r2SCAN predicts that CaMg(AsO4)(OH) in P212121 has an energy of formation of -2.30 eV/atom.
r2SCAN+rVV10 gives NdScTe3 in Pnma an energy of formation of -1.43 eV/atom.
r2SCAN+rVV10 gives Zr₂PSe₂ in R-3m, no. 166 an energy of formation of -1.57 eV/atom.
r2SCAN gives ordered Ge₀.₂₅Si₀.₇₅ in I-42d, no. 122 an energy of formation of 0.01 eV/atom.
revTPSS gives MoTi in Cmmm, no. 65 an energy of formation of -0.07 eV/atom.
r2SCAN gives ReRu in P-6m2 an energy of formation of -0.08 eV/atom.
r2SCAN gives Mo₂HfO₆ in P4₂/mnm, no. 136 an energy of formation of -2.58 eV/atom.
r2SCAN gives CsCl-type MgRh in Pm-3m an energy of formation of -0.48 eV/atom.
r2SCAN predicts that 6H-rubidium magnesium hydride has an energy of formation of -0.34 eV/atom.
r2SCAN gives TaSmNaKO₅ in P4/nmm, no. 129 an energy of formation of -2.99 eV/atom.
PBEsol gives SnHgBa in P6₃/mmc, no. 194 an energy of formation of -0.64 eV/atom.
r2SCAN+rVV10 gives BeCd₃Te₄ in P-43m, no. 215 an energy of formation of -0.47 eV/atom.